Task: estimate the OFR2 result for a nanosheet of NbMo2Se4Te2.
Answer: E_vac − EF 5.13 eV

Q: What does DFT-PBEsol give for a (111) slab of Cr2Pt6B (thickness: approx. 14 Å, indexing: ordered cell, substitution: W for outermost Cr)?
A: The E_vac − EF is 5.49 eV.

Task: estimate the r2SCAN+SOC result for the (101) Ir2PdGa3 surface [P4/mmm] (thickness t = 8.4 Å).
Answer: E_vac − EF 4.35 eV

Q: What does vdW-DF-cx give for the (11-20) surface of La4N2O [R-3m] (3.6 Å film)?
A: The E_vac − EF is 0.92 eV.

Q: What does DFT-r2SCAN give for the (010) NbW surface [Amm2] (thickness t = 9.6 Å)?
A: The E_vac − EF is 3.99 eV.

Q: What does DFT-HSE06 give for a (110) film of W5As4 (about 14 Å thick, with Bi for the outermost As)?
A: The E_vac − EF is 3.92 eV.

Task: estimate the HSEsol result for the (110) Ti5Ru4Al surface [P4/mmm] (thickness t = 8.7 Å).
Answer: E_vac − EF 4.78 eV

Q: What does DFT-PBEsol give for a (001) slab of ZrTi3Nb3 (thickness: approx. 15 Å, indexing: ordered cell, substitution: Hf for outermost Zr)?
A: The E_vac − EF is 3.50 eV.

Task: estimate the HISS result for the (311) L12 PtNi3 surface [Pm-3m] (thickness t = 6.5 Å).
Answer: E_vac − EF 4.59 eV

Task: estimate the BEEF-vdW result for the (110) surface of VRh [P4/mmm] (9.5 Å film).
Answer: E_vac − EF 4.70 eV

Q: What does SOGGA give for the (110) Sr2HgGe surface [Fm-3m] (thickness t = 13.6 Å)?
A: The E_vac − EF is 2.99 eV.

Q: What does SCAN give for the (010) LiTaO3 surface [Cmcm] (thickness t = 3.8 Å)?
A: The E_vac − EF is 5.79 eV.